formula; space group; case; method; result
WMoSe₄; P-3m1, trigonal; [11-20] axis strained uniaxially by -0.5%; MACE-MPA-0+D3(BJ) (machine-learned potential); V/N 20.4 Å^3/atom
Sn₂Ge₂SeTe₃; Pm, monoclinic; [100] axis strained uniaxially by -1.5%; GW (G₀W₀@PBE); calculated direct band gap 0.549 eV